Simulation summary

- Ir3Y5 (P6_3/mcm), calcium-for-yttrium substitution (14-fold site), 1 of 20 replaced: PBEsol substitution energy 0.6 eV
- Cu10Sn5Te13I2 (Cm), middle pair: PBEsol (remark: doubtful: the average over energy may be far from the value at the Fermi level itself, and can even change the other way) density of states within about 0.4 eV of the Fermi level 0.230 states/eV per atom